Computed values

| Formula | Space group | Functional | Result |
|---|---|---|---|
| monoclinic Y6As2P3Bi | C2 | r²SCAN | average bond length from As to its 6 closest atoms 2.918 Å; average bond length from P to its 6 closest atoms 2.885 Å |
| monoclinic Sc6As2PSb3 | C2/m | r²SCAN | average bond length from As to its 6 closest atoms 2.752 Å; average bond length from P to its 6 closest atoms 2.706 Å |
| orthorhombic Sb7As | Fmm2 | r²SCAN+D3(BJ) | average bond length from As to its 6 closest atoms 3.081 Å |
| monoclinic scandium arsenate | P2_1/c | r²SCAN | average bond length from As to its 6 closest atoms 1.852 Å |
| monoclinic Al10AsP7Sb2 | Pm | GGA-PBEsol | average bond length from As to its 6 closest atoms 2.584 Å; average bond length from P to its 6 closest atoms 2.522 Å |